r²SCAN+rVV10 predicts that monoclinic SnHfSSe₃ (Cm) has a density of states N(E) averaged over approximately E_F ± 0.2 eV of 0.142 states/eV per atom.